Gd,F-codoped polar orthorhombic HfO2 (Pca2₁) with Gd on 12.5% of cation sites and F on 6.25% of anion sites (stress-free, one quasi-random Hf28Gd4O60F4 cell, lowest unconstrained path found for polarization reversal in 32 formula units) was studied in r²SCAN+rVV10 (remark: not checked against measurements), where its energy barrier for polarization reversal equals 59.8 meV per formula unit.

an unsupported 3-cation-layer (001) slab cleaved from ferroelectric o-ZrO2 (Pca21) (polar axis c, with 2 H2O taken up on each face and 1 × (H⁺ taken off on the positive face and H⁺ added on the negative face) per 27 Å² cell) was studied in HSE06 on r²SCAN+rVV10 geometries (remark: not checked against measurements; the bare film is only metastable), where its ΔE per cell for H2O uptake by the bare film (ΔE < 0 is favorable) equals -7.235 eV.

Within optB88-vdW//rev-vdW-DF2, the reaction Ru(cymene)(tmm)* → Ru(cymene)* + tmm* on Ru(0001) precovered with 7.5 NH per nm² (1.59 nm² cell, cymene: p-cymene, tmm: trimethylenemethane) (remark: the same calculation in rev-vdW-DF2 missed its lab check on clean surfaces' barriers; the layer has a lower arrangement that the search missed; the layer rearranges into a lower form than its reference; only an estimate, as no saddle converged) is found to have an energy barrier for the surface reaction from the adsorbed initial state of 2.52 eV and a transition-state energy relative to the gas-phase reactant of 1.30 eV.

Within rev-vdW-DF2, Mo((CH3)3CN)2Cl2 adsorbed on Mo(110) precovered with 9.1 O per nm² (1.75 nm² cell) (remark: this method missed its lab check on clean surfaces; an adsorbed state may be short-lived; it may split as it lands) is found to have an adsorption energy ΔE_ads (exothermic negative) of -4.13 eV and an adsorption energy difference from the bare surface (positive if weaker) of 1.41 eV.

Within r²SCAN molecular dynamics, the recoil ejection of Al from the surface of clean Al(100) + 12.6 F/nm² (kick along the outward normal to the Al atom, which has 6 Al-F and 2 Al-Al bonds to the surface and lies 1.16 Å below the highest atom, 1.27 nm² cell at 0 K, one trajectory after a recoil of 13.11 eV) is found to have a local moment μ_Al (within atomic spheres, t = 62.16 fs) of 0.00 μB, a local moment μ_Al (within atomic spheres, t = 73.31 fs) of 0.00 μB, a local moment μ_Al (within atomic spheres, t = 89.49 fs) of 0.00 μB, a local moment μ_Al (within atomic spheres, t = 108.47 fs) of 0.08 μB and a local moment μ_Al (within atomic spheres, t = 131.36 fs) of 0.08 μB.

Within HSE06 on r²SCAN geometries, an O atom (bonded to 1 In and 2 Ga; 3.43 Å from the defect) at an O vacancy holding one H (charge -1; as H on metal; the missing O was bonded to 1 In and 2 Ga; nearest metals Ga at 1.6 Å, Ga at 2.0 Å, In at 2.2 Å, Ga at 3.3 Å and Ga at 3.3 Å) in a-In-Ga-O (cation ratio In:Ga = 1:5) (remark: such values missed their lab check; a learned potential made the glass; metals trap two of the electrons, and in HSE06 such forms are almost never as stable as charge +1) is found to have a ¹⁷O quadrupolar coupling constant C_Q of 3.51 MHz.

An In atom (with a share of the trapped electrons; neighbours O at 2.09, 2.09, 2.29 and 2.30 Å; nearest metal In at 2.84 Å; 2.01 Å from the defect) at an O vacancy holding one H (charge -1; as H on metal; the missing O was bonded to 2 In and 2 Zn; nearest metals In at 1.6 Å, In at 2.0 Å, Zn at 2.1 Å, Zn at 3.2 Å and Zn at 3.5 Å) in amorphous InGaZnO_x (In/Ga/Zn molar ratio 5/1/3) was studied in HSE06 ΔSCF on r²SCAN geometries (remark: not checked against measurements; a learned potential made the glass; metals trap two of the electrons, and in HSE06 such forms are almost never as stable as charge +1; without the cell's charged background, about 0.2 eV higher per unit of positive charge), where its In 3d core-level shift (CLS) from the mean In binding energy in the pristine film equals -0.54 eV.

The etch step *Al + *NH2 + HCl(g) → *Al-Cl + NH3(g) (HCl turning NH2 into NH3; once the site has reacted with 1 HCl) on AlN(10-10), with one OH on each top Al and one H on each top N (0.93 nm² cell) was studied in r²SCAN+rVV10 (remark: not checked against measurements; includes the relief of any strain from the step before; other bonds change too; the surface is metastable, as it has a lower form), where its ΔE (separated reactants → separated products) equals 0.00 eV and its reaction energy ΔEr (free reactants to adsorbed products, desorption excluded) equals -0.25 eV.

Within DD-PBE0 on HSE06 geometries, Pt substituting for Hf in ZrHfO4 (No. 7) (polar orthorhombic phase, Hf and Zr in alternate (001) planes, charge +1, spin 1/2, about C1 symmetry, nucleus: Pt with 6 O at 1.92 to 2.06 Å, part of the defect, 1.92 Å from the atom with the most spin) (remark: transition-metal guests' couplings missed their lab check; much of the isotropic part may be the PAW potential's error; the orbital term is left out, and may be large) is found to have an isotropic hfcc for ¹⁹⁵Pt of -535 MHz.

Within HSE, Gd on Mg's site in MgZn7Se8 (F-43m) (an ordered alloy) (remark: this method missed its lab check) is found to have a max. stable charge state q of 1 e and a lowest thermodynamically stable charge state of 0.00 e.

NO on hydroxylated monoclinic HfO2(001) with 7.6 bridging OH per nm² (coverage 0.95 per nm², intact) was studied in RPBE-D3//r²SCAN+rVV10 (remark: not checked against measurements), where its adsorbate binding energy Eb (more negative = stronger binding) equals -0.31 eV.

The etch step (*CH2)Si(CH3)3 + HF(g) + NH3(g) → *CH3 + NH3(g) + SiF(CH3)3(g) (HF breaking the last Si-C back bond, with NH3 as the proton's relay) on α-cristobalite SiO2(101) with 4.9 single silanols per nm² (1.63 nm² cell) was studied in r²SCAN+rVV10, where its slab HOMO energy vs. vacuum before the reaction step equals -7.14 eV, its pre-reaction lowest unoccupied energy level of the slab with respect to vacuum equals -1.37 eV, its highest occupied eigenvalue of the reacted slab, referenced to the vacuum level, with no gas-phase products present equals -7.98 eV and its E_LUMO − E_vac of the slab (after the step, any gaseous product desorbed) equals -1.40 eV.

A pair made of Bi on a lattice site and Zn on a lattice site in c-Si (charge 0, spin 1/2, about Cs symmetry) was studied in r²SCAN on HSE06 geometries (remark: probably depends on the cell's size), where its total spin population on the Bi atoms equals 0.01 electrons, its total spin population on the Si atoms equals 0.90 electrons and its total spin population on the Zn atoms equals 0.09 electrons.

A pair made of Cl substituting for S and Ta substituting for Mo in molybdenite (MoS2) (No. 194) (2H polytype, at the measured lattice, charge 0, atom: Cl with 2 Mo at 2.47 Å, 1 Ta at 2.50 Å and 5 S at 3.17 to 3.19 Å, part of the defect) was studied in r²SCAN, where its Cl Bader charge q (ground state) equals -0.54 e.

Within PBE0-D3(BJ) on r²SCAN+rVV10 geometries, one NO molecule in As2Se3 with an amorphous structure (at one cell's lowest site, centred 2.9 Å from the nearest atom of the undisturbed glass, closest contact N to Se 2.86 Å) (remark: not checked against measurements; a learned potential made the glass; the search can miss sites where the gas takes an electron or reacts) is found to have an energy of solution from the gas phase (negative if energetically favourable) of -0.19 eV.

Cu(CH3C(CH2)CH3) adsorbed on Al/Cu-terminated θ-CuAl2(101) was studied in RPBE//rev-vdW-DF2 (remark: the same calculation in rev-vdW-DF2 missed its lab check), where its ΔEf (vs. Cu(s), CH4(g), H2(g)) equals 3.61 eV.